Computed values

Task: estimate the r2SCAN result for a TiHgGa₂(212) slab in P4/mmm, no. 123.
Answer: surface energy 0.91 J/m²

Q: What does r2SCAN give for a Cd₃Hf₅O₁₃(0001) slab in R3̄, no. 148?
A: The surface energy is 1.11 J/m².